First-principles data

K4Ni3F12 (I4/mmm) was studied in r2SCAN+U, where its volume equals 13.4 Å³/atom.